r2SCAN+rVV10 with HSE06 band edges gives ZrSe2/WS2 bilayer an electron barrier from the lower sheet into the upper of -1.09 eV.

r2SCAN+rVV10 predicts that Pm-3m SrTiO3(100)/P4/nmm Bi2OS2(001), fit 2 has a work of separation of 0.515 J/m², a shortest distance across of 2.81 Å and an interface dipole of 0.0168 eV.

r2SCAN+rVV10 predicts that I41md TaP(001)/Pnma Sr2Sn(100) has a shortest distance across of 2.91 Å and an interface dipole of 2.91 eV.

r2SCAN+rVV10 with HSE06 band edges predicts that F-43m GaAs(110) on a Fm-3m MgSe(100) substrate has a valence offset (film less substrate) of 1.32 eV and a conduction offset (film less substrate) of 0.0848 eV.

r2SCAN+rVV10 with HSE06 band edges gives Pm-3m ScAl3(100) on P21/c ZrO2(111) (remark: this method failed a lab check: a barrier's change between two metals on one substrate) an electron barrier of 0.934 eV and a hole barrier of 4.27 eV.

Experiment gives W on Si a Schottky barrier for electrons of 0.66 eV ((111) face, n-type, polycrystalline contact, C-V) and a Schottky barrier for holes of 0.45 eV (p-type). r2SCAN with HSE06 band edges predicts that the W–Si(110) interface has an electron barrier of 0.486 eV and a hole barrier of 0.633 eV.

r2SCAN+rVV10 gives Fm-3m Al(100)/C2/m Gd3BiO3(100) a shortest distance across of 1.82 Å and an interface dipole of 1.41 eV.

r²SCAN gives Ni16MgY2(10-14) surface (No. 160) a surface energy of 2.12 J/m2.

a dielectric-dependent hybrid with spin–orbit coupling gives CaSnO3/LaAl0.5Sc0.5O3 on BaTiO3(001) a hole barrier from the first layer into the second of -0.789 eV, a theoretical first layer's gap of 4.80 eV and a theoretical second layer's gap of 6.23 eV.

r²SCAN predicts that GaTa (No. 123) has a net magnetic moment of 0.00 μB/atom.

GGA-PBEsol gives Ba4O3 (No. 166) (partner: Ni(111)) a work of adhesion to Ni(111) by PBEsol of 2.40 J/m².

r2SCAN+rVV10 gives BeGeAs2(100) surface (No. 122) a surface energy of 1.13 J/m2.